{"compound": "Ta2C (ditantalum carbide)", "space_group": "P-3m1, No. 164", "system": "F bound to the Ta vacancy", "method": "r²SCAN", "remark": "not checked against measurements", "log₁₀(N_vac/N_host) for a trapped F fraction of 0.5 at T = 100 °C": -39.5, "log₁₀(N_vac/N_host) for a trapped F fraction of 0.5 at T = 400 °C": -22.2, "log₁₀(N_vac/N_host) for a trapped F fraction of 0.5 at T = 800 °C": -14.2}
{"compound": "Ta4N5", "space_group": "I4/m, No. 87", "system": "F bound to the Ta vacancy", "method": "PBEsol on rescaled r²SCAN geometries", "remark": "not checked against measurements", "log₁₀(N_vac/N_host) for a trapped F fraction of 0.5 at T = 100 °C": -15.6, "log₁₀(N_vac/N_host) for a trapped F fraction of 0.5 at T = 400 °C": -8.8, "log₁₀(N_vac/N_host) for a trapped F fraction of 0.5 at T = 800 °C": -5.6}
{"compound": "HfC (hafnium(IV) carbide)", "space_group": "Fm-3m, No. 225", "system": "F bound to the C vacancy", "method": "RPBE on rescaled r²SCAN geometries", "remark": "not checked against measurements", "log₁₀(N_vac/N_host) for a trapped F fraction of 0.5 at T = 100 °C": -59.3, "log₁₀(N_vac/N_host) for a trapped F fraction of 0.5 at T = 400 °C": -32.5, "log₁₀(N_vac/N_host) for a trapped F fraction of 0.5 at T = 800 °C": -20.0}